Calculated properties

RhBaO₆I in P312
functional: r²SCAN
remark: doubtful: two programs disagree under PBEsol
lattice constant a: 5.234 Å
mean distance to the nearest neighbour: 2.007 Å